First-principles data

InGa2AlO6 (R3, No. 146), Ge incorporated on the Ga sublattice (GeGa) (site 2 of 2), site fraction 1/8 | DFT-PBE (remark: doubtful: it includes the strain energy of another functional's geometry) | substitution energy E_sub 2.12 eV